DFT results

According to v2-sregTM, the (100) surface of MgLaGa2Al (I-4m2) (6.5 Å film) has a near-Fermi-level density of states (DOS, window half-width ≈ 0.2 eV) of 0.762 states/eV per atom.
According to HSE06, CuAuB2S4 (No. 1) has a calculated VBM–CBM gap of 1.9 eV.
When CoNi (Fm-3m) is measured, the ordered moment is 1.8 μB (for Co, neutron diffraction). According to MS0, L10 CoNi (P4/mmm) has a near-Fermi-level density of states (DOS, window half-width ≈ 0.4 eV) of 0.693 states/eV per atom, a spin polarization near E_F of -60.34 % and a maximum spin magnetic moment on a single atom of 1.901 μB.
According to vdW-DF-cx, the Ta2WMn(110) surface (No. 123) (11.0 Å thick layer) has an E_vac − E_F of 4.8 eV.
At the r2SCAN level, neutral interstitial Sb in YScSb2 (No. 164) (supercell size: 36 atoms, reference: pure elements) shows a formation energy E_f of 2.6 eV.
At the HSE06 level, V3Ni5 (Pbam) shows a near-Fermi-level density of states (DOS, window half-width ≈ 0.4 eV) of 0.591 states/eV per atom.
According to PBEsol, the BeTl2SiTe4(100) surface (No. 121) (4.2 Å thick layer) has a surface energy per unit area of 0.3 J m-2.
At the r2SCAN level, a neutral vacancy on the Na sublattice (site 1 of 2) in Na3BS3 (No. 15) (supercell size: 28 atoms, reference: pure elements) shows a formation energy E_f of 3.2 eV.
At the PBEsol level, the ilmenite-type MgGeO3(10-11) surface (No. 148) (12.3 Å thick layer) shows a VBM depth below vacuum of 6.0 eV.
According to r2SCAN+D3(BJ), a freestanding sheet of monoclinic VTe2 (thickness 1 layer) has a cleavage energy E_cl of 0.5 J m-2.
At the LDA level, a slab model of the (0001) surface of Fe2Co3 (slab thickness ca. 8 Å, Miller indices {111} in the underlying cubic lattice, Ni substitution at the outermost Co positions) shows a near-Fermi-level density of states (DOS, window half-width ≈ 0.2 eV) of 0.999 states/eV per atom, a spin polarization near E_F of -74.64 % and a maximum spin magnetic moment on a single atom of 2.699 μB.
According to r2SCAN, the (311) surface of L12 Ni3Ge (Pm-3m) (5.3 Å film) has a near-Fermi-level density of states (DOS, window half-width ≈ 0.2 eV) of 0.976 states/eV per atom.
According to r2SCAN+SOC, a substitutional Ag impurity at the Pd site (next to 8 Au and 4 Pd) in Pd3Au4Bi (No. 139) (sublattice concentration 1/15) has a near-Fermi-level density of states (DOS, window half-width ≈ 0.4 eV) of 0.417 states/eV per atom.
According to PBEsol, a slab model of the (111) surface of DyAl3 (thickness: approx. 7 Å) (remark: doubtful) has a spin polarization near E_F of -66.63 %.
According to rVV10, a freestanding sheet of MoVSe2Te2 (No. 6) (thickness 1 layer) has a cleavage energy E_cl of 0.5 J m-2.
At the r2SCAN level, neutral Sr on the In site in Sr6ZnIn (No. 12) (32-atom simulation cell) shows a mean radial shift ⟨Δr⟩ of the defect's first neighbours (negative if inward) of 0.257 Å and a maximum atomic displacement in the host lattice of 0.264 Å.
At the HSE06 level, neutral interstitial Te in Ni6AlTe2 (No. 8) (36-atom simulation cell) shows a near-Fermi-level density of states (DOS, window half-width ≈ 0.4 eV) of 0.381 states/eV per atom.
According to vdW-DF2, VZn5Pt3 (No. 44) has a near-Fermi-level density of states (DOS, window half-width ≈ 0.4 eV) of 0.553 states/eV per atom, a spin polarization near E_F of 30.02 % and a maximum spin magnetic moment on a single atom of 1.711 μB.
According to r2SCAN+rVV10, Pb4Cd2O4Br3Cl (No. 1) has an average distance between Br and its 2 nearest neighbours of 2.866 Å.
At the HSE06 level, a substitutional Bi impurity at the S site (next to 6 Mg) in Mg6CdZnS8 (No. 123) (sublattice concentration 1/16) (remark: doubtful) shows a cell spin magnetic moment of 1 μB and a maximum spin magnetic moment on a single atom of 0.339 μB.
At the BEEF-vdW level, In2PAs (No. 123) shows a near-Fermi-level density of states (DOS, window half-width ≈ 0.4 eV) of 0.541 states/eV per atom.
At the HSE06 level, neutral O at an interstitial site in Cu2Cr3SbSe8 (No. 166) (28-atom simulation cell) shows a cell spin magnetic moment of 17.45 μB and a maximum spin magnetic moment on a single atom of 3.042 μB.
At the PBEsol level, a slab model of the (10-10) surface of HfAgZn (~13 Å thick, indexed on the ordered crystal's axes) shows an a-axis lattice constant of 2.954 Å, a b lattice parameter of 7.744 Å, a nearest-neighbor distance averaged over all atoms of 2.739 Å and a geometric thickness (center to center of the outermost atoms) of 11.97 Å.
At the PBEsol level, the Cs2HgSnTe4(100) surface (No. 121) (9.0 Å thick layer) shows a calculated E_g (direct) of 1.194 eV.
According to HSE06, a substitutional Mn impurity at the Nb site (6-fold site) in Nb2V2C3 (No. 160) (sublattice concentration 1/8) has a near-Fermi-level density of states (DOS, window half-width ≈ 0.4 eV) of 0.332 states/eV per atom.
At the PBEsol level, the Y2FeCo3(10-10) surface (No. 194) (4.4 Å thick layer) shows a total magnetic moment per atom of 1.0 μ_B/atom.
At the r2SCAN level, Si substituting for C in a sheet of Nb2CSe2 (1 in 9) shows a near-Fermi-level density of states (DOS, window half-width ≈ 0.4 eV) of 0.202 states/eV per atom.
At the r2SCAN level, Co substituting for Ni (site 2 of 2) in Ni2AgCuIn8 (P422) (1 in 4) shows a near-Fermi-level density of states (DOS, window half-width ≈ 0.4 eV) of 0.456 states/eV per atom.
According to PBEsol, the Hf2ZrNbN4(11-20) surface (No. 187) (6.2 Å thick layer) has a surface energy per unit area of 2.6 J m-2.
At the r2SCAN level, the (10-10) surface of Ti6PtTe2 (P-62m) (6.2 Å film) shows a near-Fermi-level density of states (DOS, window half-width ≈ 0.2 eV) of 1.498 states/eV per atom.
According to LDA, the Sr3Si2As4(001) surface (No. 15) (12.4 Å thick layer) has a CBM depth below vacuum of 3.1 eV.
At the PBEsol level, Sb substituting for Ti (12-fold site) in Ti5Te4 (I4/m) (1 in 15) shows a near-Fermi-level density of states (DOS, window half-width ≈ 0.4 eV) of 0.775 states/eV per atom.